Simulation summary

NiCuAl (Imma), pressurized to 4.5 GPa
functional: r2SCAN+rVV10+SOC
DOS within ~0.2 eV of EF: 0.470 states/eV per atom

C₅H₅BO₄ (P2₁/c), (001) in-plane biaxial strain of +1.2%
functional: vdW-DF
harmonic mean of the directional hole effective masses: 2.722 m₀

MnRuRhGa (R3m), pressurized to 12 GPa
functional: DFT (r2SCAN)
calculated E_gap: 0.00 eV

MgSb₄O₈ (P1̄)
functional: r2SCANh
strong-absorption edge at α = 10 × 10⁴ cm⁻¹: 3.276 eV
optical reflectance for 589 nm light: 17.09 %
n(589 nm): 2.410
imaginary refractive index (589 nm): 0.000
n(193 nm): 2.237
imaginary refractive index (193 nm): 1.444

InAl₅SbAs₅ (P3m1)
functional: SevenNet-0 (machine-learned potential)
arithmetic mean of the Voigt and Reuss shear moduli: 24.39 GPa
aggregate Young's modulus Y (VRH): 64.22 GPa
elastic stiffness coefficient c11: 91.65 GPa
elastic stiffness coefficient c12: 44.45 GPa
elastic stiffness coefficient c13: 36.23 GPa
elastic stiffness coefficient c33: 108.3 GPa

CBrN (P4/nmm), pressurized to 1 GPa
functional: vdW-DF3-opt1
volume: 19.6 Å³ per atom

MgS (P63mc), started as P63mc
functional: vdW-DF-cx
calculated E_gap: 3.44 eV

Cu₂Ga₄S₆IBr (P1), pressurized to 4.5 GPa
functional: DFT-PBEsol
remark: doubtful
harmonic mean of the directional hole effective masses: 0.500 m₀

C₂H₆Hg (P2₁/c)
functional: vdW-DF3-opt2
formation energy from the elements: -0.02 eV per atom

NbWMoTe₆ (Cm)
functional: hybrid DFT (HSE06)
DOS within ~0.2 eV of EF: 0.372 states/eV per atom

CH₃SiNO (Pnma), pressurized to 4 GPa
functional: r2SCAN+D3(BJ)
calculated lowest direct bandgap: 5.826 eV

C₁₀H₆S₂ (P1̄), lattice fixed to that of C₁₀H₆Se₂
functional: M05-2X
calculated lowest direct bandgap: 5.756 eV

Y₄CoCuPd (P2/m)
functional: GAM
DOS within ~0.4 eV of EF: 0.940 states/eV per atom

Cs2RbAsF6 (Fm-3m)
functional: DFT (LDA)
volume: 19.2 Å³ per atom

FeTl₃ (P4₂/mnm)
functional: r2SCAN+SOC
DOS within ~0.4 eV of EF: 0.528 states/eV per atom
largest single-site spin moment (m_max): 2.915 μB
largest single-atom μ_orb (magnitude): 0.106 μB

Ti₂NbVO₈ (P2/m), (001) in-plane biaxial strain of +1.5%
functional: DFT-PBEsol
volume: 10.8 Å³ per atom

Au3Ni4 (C2/m)
functional: LAK
total magnetic moment per atom: 0.44 μB per atom

V₃Pb (Cmcm)
functional: DFT-PBEsol
DOS within ~0.2 eV of EF: 0.840 states/eV per atom
arithmetic mean of the Voigt and Reuss shear moduli: 57.48 GPa
aggregate Young's modulus Y (VRH): 150.7 GPa
Poisson's ratio (Voigt–Reuss–Hill average): 0.311
polycrystalline longitudinal sound velocity: 4.678 km/s
vt (polycrystal): 2.450 km/s

ScHOSe (P2₁/m)
functional: hybrid DFT (HSE06)
remark: doubtful
harmonic mean of the directional hole effective masses: 0.622 m₀

Zn₄P₆N₁₂S (I4̄3m), [111] axis strained by -4.5%, remaining dimensions unchanged
functional: PET-OMAD-S+D3(BJ) (machine-learned potential)
ΔE vs. the undeformed cell: 21.87 meV per atom
uniaxial stress σ (positive in tension): -13.37 GPa

Pb₆SSe₄Te (P3m1), (0001) in-plane biaxial strain of -2.4%
functional: hybrid DFT (HSE06)
strain perpendicular to the (0001) plane: 2.413 %

CeRuCr (Imma)
functional: PET-OMat-S (machine-learned potential)
remark: not the ground state
formation energy from the elements: -0.08 eV per atom

Ti3NbFe (C2/m), at 2 GPa
functional: DFT (r2SCAN)
DOS within ~0.2 eV of EF: 0.951 states/eV per atom

KAlSe2 (I4/mcm)
functional: PET-MAD-S 1.6 (machine-learned potential)
remark: without LO-TO splitting
highest-frequency Γ mode without LO–TO splitting: 417 cm^-1